Q: What does r2SCAN+D3(BJ) give for ordered HgGaS1.5Te0.5 [P3m1] (at 1 GPa)?
A: The theoretical energy gap is 0.0 eV.

Task: estimate the r2SCAN result for Si3Ge2Sn [I-4m2] (at 1 GPa).
Answer: a 4.000 Å, c-axis lattice parameter 17.09 Å, mass density 4.228 g/cm³, average nearest-neighbor distance 2.426 Å, minimum first-shell distance around Ge 2.408 Å and longest Ge bond length in the first coordination shell 2.579 Å

Task: estimate the r2SCAN result for BaLiBSe3 [C2/m] (at 6 GPa).
Answer: average volume per atom 22 A^3/atom

Q: What does HSE06 give for Rb2VCl3F [Immm] (+0.8% uniaxial strain along [001]) (remark: not the ground state)?
A: The max. atomic spin moment m_s is 2.436 μ_B, the elastic strain energy is 0.206 meV per atom and the uniaxial normal stress (compression negative) is 0.312 GPa.